Calculations on Li₃NbO₄ [I4̄3m, No. 217] (temp. 300 K) with DFT (r2SCAN) yield a lattice thermal conductivity in 100 nm grains of 2.9 W/(m K), an isochoric heat capacity of 3.37 MJ/(m³ K), a heat capacity weighted anharmonic linewidth percent of frequency of 3.8 and a cubic forces at classical thermal displacements percent of harmonic of 16.

With DFT (r2SCAN), we obtain for Sc₂(SeO₃)₂(SeO₄) [P2₁/c, No. 14] (temp. 300 K) a lattice thermal conductivity in 100 nm grains of 0.99 W/(m K) and a heat capacity weighted anharmonic linewidth percent of frequency of 4.5.